First-principles data

Task: estimate the r²SCAN+rVV10 result for Fm-3m Al(111) on P-3m1 La2O2S(01-11).
Answer: shortest distance across 1.85 Å and interface dipole 1.62 eV

Q: What does r²SCAN+rVV10 give for a film of tetragonal NbP(103) on orthorhombic Au₂O₃(100)?
A: The shortest distance across is 1.63 Å and the interface dipole is -0.905 eV.